Computed values

* HfO2/GaN(0001), N dangling bond (backed by three Ga) (charge +1; 0.9 Å into the GaN from the interface at the N face (000-1) of GaN; nearest its centre are N at 0.0 Å, O at 1.5 Å and Ga at 1.9 Å) in a stack: PBEsol on HSE06 geometries (remark: atoms' shifts narrowly missed their lab check; one small model of the interface; the defect has rebonded away from its first site) N 1s ΔBE due to the defect (initial state, single atom, r = 0.0 Å from the defect centre) 1.75 eV, O 1s ΔBE due to the defect (initial state, single atom, r = 1.5 Å from the defect centre) 1.57 eV, Ga 2p ΔBE due to the defect (initial state, single atom, r = 1.9 Å from the defect centre) 0.08 eV, defect-induced ΔEB(Ga 2p) (initial state, one atom 2.0 Å from the defect center, lower of 2 distinct values there) 0.21 eV, defect-induced Ga 2p BE shift without final-state effects (one atom 2.0 Å from the defect center, higher signed value of the 2 site types there) 0.33 eV, N 1s ΔBE due to the defect (initial state, single atom, r = 3.0 Å from the defect centre) 0.07 eV
* GaN/SiO2 heterostructure formed on the polar surfaces of GaN, N vacancy with added O (charge 0; spin moment 1 μB; 1.4 Å into the GaN from the interface at the Ga face (0001) of GaN; nearest its centre are O at 0.0 Å, Ga at 2.0 Å and Ga at 2.0 Å) in a stack: PBEsol on HSE06 geometries (remark: atoms' shifts narrowly missed their lab check; one small model of the interface) change in N 1s binding energy on introducing the defect (initial-state model, single-atom value, 3rd highest among 3 kinds of site 3.2 Å from the defect centre) 0.04 eV, defect-induced N 1s BE shift without final-state effects (one atom 3.2 Å from the defect center, 2nd highest signed value of the 3 site types there) 0.11 eV, initial-state N 1s binding-energy shift caused by the defect (mean over 2 atoms 3.2 Å from the defect's centre, the highest in value of 3 sorts there) 0.21 eV, O 1s ΔBE due to the defect (initial state, single atom, r = 3.2 Å from the defect centre) 0.18 eV, defect-induced ΔEB(N 1s) (initial state, one atom 3.3 Å from the defect center, lower of 2 distinct values there) -0.26 eV, defect-induced N 1s BE shift without final-state effects (one atom 3.3 Å from the defect center, higher signed value of the 2 site types there) 0.20 eV
* GaN/Si3N4 heterostructure formed on the polar surfaces of GaN, N dangling bond (backed by two Si and one Ga) (charge -1; 1.2 Å into the amorphous Si3N4 from the interface at the Ga face (0001) of GaN; nearest its centre are N at 0.0 Å, Si at 1.7 Å and Si at 1.7 Å) in a stack: PBEsol on HSE06 geometries (remark: atoms' shifts narrowly missed their lab check; one small model of the interface) mean initial-state N 1s core-level shift (CLS) in binding energy due to the defect for 2 atoms at 2.9 Å from its centre -0.51 eV, defect-induced ΔEB(N 1s) (initial state, one atom 3.0 Å from the defect center, lower of 2 distinct values there) -0.60 eV, defect-induced N 1s BE shift without final-state effects (one atom 3.0 Å from the defect center, higher signed value of the 2 site types there) -0.46 eV, Ga 2p ΔBE due to the defect (initial state, single atom, r = 3.1 Å from the defect centre) -0.42 eV, N 1s ΔBE due to the defect (initial state, single atom, r = 3.1 Å from the defect centre) -0.50 eV, Si 2p ΔBE due to the defect (initial state, single atom, r = 3.3 Å from the defect centre) -0.45 eV
* Al2O3/GaN(0001), N vacancy (charge +3; 1.5 Å into the GaN from the interface at the Ga face (0001) of GaN; nearest its centre are O at 0.2 Å, Ga at 1.8 Å and Ga at 2.0 Å) in a stack: PBEsol on HSE06 geometries (remark: atoms' shifts narrowly missed their lab check; one small model of the interface; the glass has partly ordered; includes a wider rearrangement of the stack; atoms move off their sites) defect-induced initial-state N 1s binding-energy shift for one atom 3.2 Å from the defect center (highest value among 4 site types at that distance) 1.04 eV, N 1s ΔBE due to the defect (initial state, single atom, r = 3.3 Å from the defect centre) 0.76 eV, Ga 2p ΔBE due to the defect (initial state, single atom, r = 3.6 Å from the defect centre) 0.72 eV
* SiO2/Si3N4, interstitial Si (charge 0; 6.6 Å into the amorphous Si3N4 from the interface; nearest its centre are Si at 0.0 Å, N at 1.8 Å and N at 1.8 Å) in a stack: PBEsol on HSE06 geometries (remark: atoms' shifts narrowly missed their lab check; one small model of the interface; includes a wider rearrangement of the stack; a bond of the stack has broken) change in N 1s binding energy on introducing the defect (initial-state model, single-atom value, 3rd highest among 3 kinds of site 1.8 Å from the defect centre) -0.62 eV, defect-induced N 1s BE shift without final-state effects (one atom 1.8 Å from the defect center, 2nd highest signed value of the 3 site types there) -0.54 eV, defect-induced initial-state N 1s binding-energy shift for one atom 1.8 Å from the defect center (highest value among 3 site types at that distance) -0.12 eV, Si 2p ΔBE due to the defect (initial state, single atom, r = 2.4 Å from the defect centre) -0.42 eV, defect-induced ΔEB(Si 2p) (initial state, one atom 2.8 Å from the defect center, lower of 2 distinct values there) -0.66 eV, defect-induced Si 2p BE shift without final-state effects (one atom 2.8 Å from the defect center, higher signed value of the 2 site types there) -0.05 eV
* monoclinic ZrO2(010) between TiN(001) electrodes, Cl on O's site (2.3 Å into the monoclinic ZrO2(010) from the electrode's outer plane; nearest its centre are Cl at 0.0 Å, Zr at 2.5 Å and Ti at 2.5 Å) in a stack: PBEsol on r²SCAN geometries (remark: atoms' shifts narrowly missed their lab check; one small model of the interface; the stack has a lower, rebuilt form; includes a wider rearrangement of the stack; the stack's own moments are left out) defect-induced ΔEB(N 1s) (initial state, one atom 2.9 Å from the defect center, lower of 2 distinct values there) -0.11 eV, defect-induced N 1s BE shift without final-state effects (one atom 2.9 Å from the defect center, higher signed value of the 2 site types there) 0.04 eV, O 1s ΔBE due to the defect (initial state, single atom, r = 3.0 Å from the defect centre) 0.09 eV, defect-induced ΔEB(O 1s) (initial state, one atom 3.3 Å from the defect center, lower of 2 distinct values there) -0.21 eV, defect-induced O 1s BE shift without final-state effects (one atom 3.3 Å from the defect center, higher signed value of the 2 site types there) 0.51 eV, Ti 2p ΔBE due to the defect (initial state, single atom, r = 3.4 Å from the defect centre) -0.42 eV
* Si3N4 on (111)-oriented Si, N vacancy (charge 0; spin moment 1 μB; 4.2 Å into the amorphous Si3N4 from the interface; nearest its centre are Si at 1.3 Å, Si at 1.7 Å and N at 2.4 Å) in a stack: PBEsol on HSE06 geometries (remark: atoms' shifts narrowly missed their lab check; one small model of the interface; atoms move off their sites) N 1s ΔBE due to the defect (initial state, single atom, r = 2.9 Å from the defect centre) -0.18 eV, defect-induced ΔEB(Si 2p) (initial state, one atom 3.1 Å from the defect center, lower of 2 distinct values there) -0.49 eV, defect-induced Si 2p BE shift without final-state effects (one atom 3.1 Å from the defect center, higher signed value of the 2 site types there) -0.10 eV, defect-induced ΔEB(N 1s) (initial state, one atom 3.2 Å from the defect center, lower of 2 distinct values there) -1.98 eV, defect-induced N 1s BE shift without final-state effects (one atom 3.2 Å from the defect center, higher signed value of the 2 site types there) -0.19 eV, N 1s ΔBE due to the defect (initial state, single atom, r = 3.3 Å from the defect centre) -0.06 eV
* amorphous Al2O3 film with TiN(001) top and bottom electrodes and 5.2 × 10¹⁴ cm⁻² of extra oxygen, N on O's site (1.9 Å into the amorphous Al2O3 from the electrode's outer plane; nearest its centre are N at 0.0 Å, Ti at 1.8 Å and Al at 1.8 Å) in a stack: PBEsol on r²SCAN geometries (remark: atoms' shifts narrowly missed their lab check; one small model of the interface; the stack has a lower, rebuilt form) mean initial-state N 1s core-level shift (CLS) in binding energy due to the defect for 2 atoms at 3.0 Å from its centre -0.12 eV, defect-induced ΔEB(O 1s) (initial state, one atom 3.1 Å from the defect center, lower of 2 distinct values there) -0.14 eV, defect-induced O 1s BE shift without final-state effects (one atom 3.1 Å from the defect center, higher signed value of the 2 site types there) -0.05 eV, N 1s ΔBE due to the defect (initial state, single atom, r = 3.1 Å from the defect centre) -0.16 eV, mean initial-state O 1s core-level shift (CLS) in binding energy due to the defect for 2 atoms at 3.2 Å from its centre -0.03 eV, mean initial-state Ti 2p core-level shift (CLS) in binding energy due to the defect for 2 atoms at 3.4 Å from its centre -0.04 eV